Calculations on P_Al at the coincidence-site-lattice interface between Al-terminated θ-CuAl2(001) and Ta-terminated WC-type TaN(0001) (substituting on the most compressed Al site, one solute atom per 1.08 nm², matched at 3:15 surface cells, rotated by 15°, TaN strained by 0.1% and -3.7%) with DFT-r2SCAN (remark: not checked against measurements; an idealized interface, with no sites tried inside the TaN) yield a solute segregation energy, referenced to a substitutional site in bulk CuAl2 (negative values favour segregation) of -0.19 eV.
Calculations on Ta occupying Al sites at the (211) twin boundary of θ-CuAl2 (substituting for Al 0.9 Å from the boundary plane, one solute atom per 0.74 nm²) with DFT-r2SCAN (remark: not checked against measurements) yield a solute segregation energy, referenced to a substitutional site in bulk CuAl2 (negative values favour segregation) of -0.21 eV.